Computed values

r2SCAN run on monoclinic Ga2AlAsSb2 in Cm, Mg_Al center, 1 in 6 finished: cell parameter a = 14.08 angstrom, b = 4.229 angstrom, c = 6.018 angstrom, mean dopant–neighbour distance over the 4 closest atoms = 2.693 angstrom, change in cell volume per atom = 0.628 %
PBEsol run on cubic perovskite BaMoO3, Ag_Mo center, 1 in 8 (remark: doubtful) finished: energy of substitution = 4.54 eV
PBEsol run on trigonal MgHgZn4S6 in P3m1, V_S^× center (site 2 of 6), 36-atom cell, from the pure elements finished: defect formation enthalpy ΔH_f = 3.73 eV
r2SCAN run on orthorhombic YAu3 in Pmmn finished: average volume per atom = 19.8 Å³ per atom